DFT results

We ran LAK on r²SCAN geometries on a Zn atom (neighbours O at 1.91, 1.96, 1.97 and 2.17 Å; nearest metal Zn at 3.02 Å; 2.62 Å from the defect) at interstitial H (charge +1; as a hydroxyl; nearest metals Zn at 2.4 Å, In at 2.6 Å, Zn at 2.6 Å, Zn at 2.8 Å and In at 2.9 Å) in low-density non-crystalline InGaZnO4 (mass density 5.24 g/cm³) (remark: such values missed their lab check; a learned potential made the glass) and found that its quadrupole coupling C_Q of ⁶⁷Zn is 29.4 MHz and its field-gradient asymmetry η is 0.25.